Calculated properties

1. MgRh₃In₂ (Cmmm): DFT-PBEsol formation energy from the elements -0.51 eV/atom
2. LaZrNbN₃ (P2₁/m): DFT-PBEsol formation energy from the elements -1.59 eV/atom
3. ordered ZnSe₀.₂Te₀.₈ (I4̄): PET-OMat-S+D3(BJ) (machine-learned potential) formation energy from the elements -0.44 eV/atom
4. In8PAs3Sb4 (Pmm2): DFT-HSE06 formation energy from the elements -0.26 eV/atom
5. BaIn6Al2 (P4/mmm): rev-vdW-DF2 (remark: doubtful: it includes the strain energy of another functional's geometry) formation energy from the elements -0.11 eV/atom
6. NiPd₇Cu₄Sn₄ (P4̄3m): MACE-MPA-0 (machine-learned potential) formation energy from the elements -0.36 eV/atom
7. YRhGe (Pnma): DFT-PBEsol formation energy from the elements -1.03 eV/atom
8. InSb₂Se (R3m): OFR2 (remark: doubtful: it includes the strain energy of another functional's geometry) formation energy from the elements -0.22 eV/atom
9. Co₅Pd (P3̄m1): DFT-r2SCAN formation energy from the elements 0.04 eV/atom
10. Hf₅ZrC₃N₃ (Amm2): DFT-HSE06 formation energy from the elements -1.49 eV/atom
11. HfZr₃Co₄Ni₄Zn₄ (P4̄3m): PET-OMat-S (machine-learned potential) formation energy from the elements -0.34 eV/atom
12. Y₃Cu (P4/mmm): r2SCAN+SOC (remark: doubtful: it includes the strain energy of another functional's geometry) formation energy from the elements -0.08 eV/atom
13. IrRhCoCu (P3m1): DFT-PBEsol formation energy from the elements 0.07 eV/atom
14. Sb4SeSTe4 (Pm): vdW-DF3-opt2 formation energy from the elements -0.15 eV/atom
15. TaWN₂ (Pc): RPA@r2SCAN formation energy from the elements -0.67 eV/atom
16. KCrSeTe (R3m): SevenNet-0 (machine-learned potential) formation energy from the elements -0.73 eV/atom